DFT (r2SCAN) predicts that Si at the Rh(111)/TaN(0001) coincidence interface with N-terminated WC-type TaN (most stable site, solute coverage 1 atom per 1.00 nm², 16:13 coincidence cell, 13.9° rotation, TaN strained 1.5% and 1.5%) (remark: an idealized interface, with no sites tried inside the TaN) has a shortest Si-N distance from the solute of 1.80 Å, a q_Bader of the Si solute of 1.24 e and a silicon solute atomic volume from Voronoi analysis of 12.2 Å^3.